{"compound": "CH adsorbed on Al/Co-terminated CoAl(110) precovered with 14.3 Al per nm²", "system": "0.91 nm² cell", "method": "rev-vdW-DF2", "remark": "the surface itself rearranges", "ΔWF on adsorption [eV]": -0.15, "upper end of the adsorbate's harmonic vibrational spectrum [cm⁻¹]": 2933}